Computed values

ωB97X-D3(BJ) run on pre-reactive complex for the oxidative addition reaction Ru(CH2CHCH2)2 + NH3 → RuH(CH2CHCH2)2(NH2) in the gas phase, multiplicity: singlet finished: distance between the N and H atoms whose bond is broken in the reaction = 1.02 angstrom, Mayer bond index of the N-H bond that the reaction cleaves = 0.97, ruthenium–nitrogen distance for the bond that the reaction forms = 2.20 angstrom, Mayer bond order of the Ru–N bond formed in the reaction = 0.32, ruthenium–hydrogen distance for the bond that the reaction forms = 2.68 angstrom, Mayer bond order of the Ru–H bond formed in the reaction = 0.00